1. PbCl₂(100) [Pnma] with a ZrAl₃(001) [I4/mmm] overlayer: r2SCAN+rVV10 closest atomic contact across the interface 2.45 angstrom, interface dipole -1.67 eV
2. Si(110) contacted by La₂Sb: r²SCAN energy per unit interface area 0.18 J/m2
3. SnSe₂/CdI₂ vdW heterojunction: r2SCAN+rVV10 Eb 10.60 meV Å⁻², d_int 3.689 angstrom, interface dipole 0.067 eV
4. Ag(111) on Sn-ended Zr2SnC(0001) (211 MAX structure): r2SCAN+rVV10 separation work 1.95 J/m2, min(W_sep, 2γ_metal) 1.95 J/m2, angle of contact 55 degrees, metal–substrate distance 2.49 angstrom
5. amorphous La0.6Y0.4O1.5 on 4H-SiC: r2SCAN with hybrid band edges (remark: a learned potential made the glass; this method failed a lab check: barrier for electrons) band offset CBM(La₀.₆Y₀.₄O₁.₅) − CBM(4H-SiC) 0.039 eV
6. As₂Te₃(001) [C2/m] deposited on BaO₂(001) [I4/mmm]: r2SCAN+rVV10 with HSE06 band edges band offset VBM(As₂Te₃) − VBM(BaO₂) 1.02 eV, band offset CBM(As₂Te₃) − CBM(BaO₂) -2.17 eV
7. P63/mmc Cd(0001) on I-43d Bi4Ge3O12(100): r2SCAN+rVV10 (remark: this method failed a lab check: work of separation) ideal work of separation (W_sep) 0.81 J/m2
8. Ge(111) contacted by PtAl₂: r²SCAN energy per unit interface area 0.61 J/m2
9. KTa0.5Nb0.5O3/K0.5Na0.5NbO3 on SrTiO3(001): a dielectric-dependent hybrid + spin-orbit coupling (remark: this method failed a lab check: barrier for electrons) band offset CBM(K₀.₅Na₀.₅NbO₃) − CBM(KTa₀.₅Nb₀.₅O₃) -0.150 eV
10. Re in Ti at 750 K: r²SCAN Gibbs free energy of grain boundary segregation -0.754 eV, minimum segregation energy -0.812 eV, volume change per solute atom -4.206 Å³
11. amorphous Si₀.₇Ca₀.₃O₁.₇–Si interface: dielectric-dependent PBE0 (remark: a learned potential made the glass; this method failed its lab check) computed gate dielectric bandgap 8.223 eV
12. InAs/In₀.₆₈₇₅Ga₀.₃₁₂₅As₀.₆₈₇₅P₀.₃₁₂₅ heterojunction, coherently strained to (001)-oriented In₀.₈₁₂₅Al₀.₁₈₇₅As: HSE06 + spin-orbit coupling band offset CBM(In₀.₆₈₇₅Ga₀.₃₁₂₅As₀.₆₈₇₅P₀.₃₁₂₅) − CBM(InAs) 0.178 eV, band offset VBM(InAs) − VBM(In₀.₆₈₇₅Ga₀.₃₁₂₅As₀.₆₈₇₅P₀.₃₁₂₅) 0.080 eV, computed band gap of InAs 0.313 eV, computed band gap of In₀.₆₈₇₅Ga₀.₃₁₂₅As₀.₆₈₇₅P₀.₃₁₂₅ 0.571 eV
13. AlP0.8125As0.1875/Ga0.4375Al0.5625P heterojunction, coherently strained to (001)-oriented AlP0.8125As0.1875: HSE06 + spin-orbit coupling band offset CBM(Al₀.₅₆₂₅Ga₀.₄₃₇₅P) − CBM(AlAs₀.₁₈₇₅P₀.₈₁₂₅) 0.159 eV, band offset VBM(AlAs₀.₁₈₇₅P₀.₈₁₂₅) − VBM(Al₀.₅₆₂₅Ga₀.₄₃₇₅P) -0.169 eV, computed band gap of AlP0.8125As0.1875 2.146 eV, computed band gap of Ga0.4375Al0.5625P 2.136 eV
14. MoS₂(0001) [R3m] with a La₁₀Si₈O₃(10-10) [P6/mmm] overlayer: r2SCAN+rVV10 closest atomic contact across the interface 2.80 angstrom, interface dipole -2.34 eV
15. NiAl(110) [Pm-3m] on top of NiO(100) [Fm-3m]: r2SCAN+rVV10 with HSE06 band edges (remark: this method failed a lab check: a barrier's change between two metals on one substrate) ΦBn 2.54 eV, ΦBp 2.08 eV
16. amorphous BN₀.₇₈O₀.₃₃–4H-SiC interface: r2SCAN with hybrid band edges (remark: a learned potential made the glass) band offset VBM(4H-SiC) − VBM(B₁O₀.₃₃N₀.₇₈) 0.469 eV